First-principles data

| formula | system | theory | remark | C_Q (e²qQ/h) of ¹⁷O [MHz] | quadrupolar asymmetry |
|---|---|---|---|---|---|
| amorphous InGaZnO_x (In/Ga/Zn molar ratio 1/4/1) | O atom (neighbours Ga at 1.85 Å (which has 5 O), Ga at 2.00 Å (6 O), In at 2.13 Å (6 O); 2.84 Å from the defect) at interstitial H (charge -1; as H on metal; nearest metals Ga at 1.5 Å, Ga at 2.6 Å, Ga at 2.6 Å, In at 2.9 Å and Zn at 3.2 Å) | LAK on r2SCAN geometries | such values missed their lab check; a learned potential made the glass; usually not the lowest form at this charge; includes a lasting rearrangement of the glass | 4.27 | 0.88 |